Calculated properties

With HSE06, we obtain for a (10-10) slab of AlCoF6 (space group R-3, No. 148) (7.2 Å thick film) a calculated band gap of 3.1 eV.

Calculations on a (111) slab of Ni2As (space group Fm-3m, No. 225) (12.5 Å thick film) with PBEsol yield a calculated band gap of 0.0 eV.

Calculations on a (001) slab of AlCu2Co2 (space group I4/mmm, No. 139) (14.2 Å thick film) with HISS yield a calculated band gap of 0.0 eV.

Calculations on Pd3Cs2S4 (space group Fmmm, No. 69) with HISS yield a calculated band gap of 2.8 eV.

Calculations on GaRuMg (space group I4mm, No. 107) with HSE06 yield a calculated band gap of 0.0 eV.

Calculations on bismuth diselenide (BiSe2) (space group P-1, No. 2) with MS-PBEl yield a calculated band gap of 0.7 eV.

Calculations on a (100) slab of Ba4PBiO (space group I4mm, No. 107) (12.8 Å thick film) with r²SCAN+rVV10 yield a calculated band gap of 0.0 eV.

With GAM, we obtain for the (010) surface of Y3Sc2InN6 (space group Cmmm) (7.1 Å film) a calculated band gap of 1.1 eV.